Simulation summary

| crystal | symmetry | case | functional | remark | result |
|---|---|---|---|---|---|
| Mo(110) + (2×1)-O(3-fold hollow) at θ = 1/2 | - | reaction aniline → C6H6N* + H* (by C-H scission, with the H going to the surface's O), A = 1.12 nm² per cell | rev-vdW-DF2//r²SCAN+rVV10 | r2SCAN+rVV10 missed its lab check on barriers | surface reaction barrier starting from the adsorbed state 1.12 eV; energy of the transition state with respect to the separated reactants -0.10 eV |
| pristine α-Al₂O₃(0001) | - | etch step (*Br)2(*O)3AlBr → the surface without it + AlBr3(g) (AlBr3 leaving; once the site has reacted with 3 HBr), simulation cell of 1.37 nm² | rev-vdW-DF2//r²SCAN+rVV10 | not checked against measurements; other bonds change too; the products lie above the transition state; the saddle covers only part of the step | effective barrier (largest energy rise from an earlier to a later state along the pathway, including desorption) 5.52 eV |
| gamma-CuTi-type ZrAg | - | relaxed using the r2SCAN functional | LAK + Boltzmann transport with a constant mean free path | the same calculation in r2SCAN missed its lab check; a component's sign depends on the scattering that is assumed | low-field ordinary Hall constant at 295 K for a field applied along the a direction (positive if hole-like) 1.74 ×10⁻¹⁰ m³/C; ordinary weak-field Hall coefficient at 295 K with the field along the c axis (negative for electron-like carriers) -0.449 ×10⁻¹⁰ m³/C; ordinary Hall coefficient R_0 in the weak-field limit at 295 K, averaged over directions (negative for electron-like carriers) 1.01 ×10⁻¹⁰ m³/C |
| trimethyl(pyrrolidino)silane adsorbed on amorphous HfO2 with 6.7 OH per nm² | - | molecular adsorption, coverage 0.84 nm⁻² | r²SCAN+rVV10 | one small patch, and a learned potential made the glass | closest bonding distance of adsorbate N to surface Hf 2.68 Å; largest change in Si–N bond distance upon adsorption 0.073 Å; largest change in C–N bond distance upon adsorption 0.034 Å; largest change in C–H bond distance upon adsorption -0.019 Å |
| InGaZnO₄ (amorphous) | - | Ga atom (bonded to 4 O; 3.60 Å from the defect) at an O vacancy (charge +2; the missing O was bonded to 2 In and 1 Ga; nearest metals In at 2.3 Å, In at 2.5 Å, Ga at 3.0 Å, In at 3.2 Å and Ga at 3.4 Å) | HSE06 on r²SCAN geometries | such values missed their lab check; a learned potential made the glass | C_Q (e²qQ/h) of ⁷¹Ga 31.8 MHz |
| wurtzite Ga₀.₇₅Sc₀.₂₅N containing 16.7 at.% gadolinium relative to total cations | - | zero pressure, one Ga₂₈Sc₁₂Gd₈N₄₈ SQS | r²SCAN+rVV10 | not checked against measurements | piezoelectrically stiffened longitudinal sound velocity along the c axis 6.25 km/s |
| solution-phase oxidation by HO₂⁻ of the Si–Si linkage in SiF₃–SiH₃ (a cluster mimicking silicon, with water as solvent) | - | 3 additional explicit water molecules, 1 M etchant, stepwise oxidation | r²SCAN-D4/SMD//B3LYP-D4 | this method missed its lab check; no saddle was found, so a constrained structure stands in for it | ΔG_TS1 relative to the sum of the isolated reactants (Si–O bond making, T = 25 °C) 26.7 kJ mol⁻¹ |
| wurtzite BeO | P6₃mc | missing beryllium atom, lowest-energy structure taken separately for each charge | r²SCAN | not checked against measurements | defect relaxation volume in charge state -2 at E_F = E_VBM 5.1 Å^3; relaxation volume in charge state -2 with the Fermi level at the conduction band minimum -10.7 Å^3; dE_f/dε_∥ ((001) biaxial strain, tension positive, charge state -2, E_F = E_VBM) -245 meV/%; formation energy strain slope, uniaxial tension ∥ [100], q = -2, E_F − E_VBM = 0 -92 meV/% |